First-principles data

Compound, Space group, Method, Remark, Result
Al3Rh3NiPd2Zn3, Imm2, MACE-MPA-0 (machine-learned potential), doubtful: the cell is unstable against strain in DFT, polycrystalline shear modulus in the Voigt-Reuss-Hill approximation 59.15 GPa; aggregate Young's modulus Y (VRH) 158.6 GPa; ν_VRH 0.341; polycrystalline longitudinal elastic wave velocity vl 5.312 km/s; aggregate shear-wave velocity VS 2.610 km/s; ΘD (elastic) 365.0 K
Li6AsSb, P-6m2, r²SCAN, -, atomic volume 18 Å3/atom